Computed values

rev-vdW-DF2 predicts that the band of the symmetric N-C stretch of CH3 bonded to N (3 modes per cell) at the reacting site before the step O-Mo(NMe2)3* → O-MoH(NMe2)2* + MeN=CH2 (earlier: Mo(NMe2)4 binds at O-H and loses NMe2 as HNMe2) on α-cristobalite SiO2(101) slab bearing 4.9 single silanols (≡Si-OH) per square nanometer of surface (computational cell 1.6 nm² in area) (remark: not checked against measurements) has an integrated IR absorption intensity per cell, polarised along the surface normal of 42 km/mol.